Computed values

Hf-Ti-Rh compound Hf₅TiRh₄ in P4/mmm, (110) surface plane, 9.2 Å film / HSE06 / E_vac − EF 4.0 eV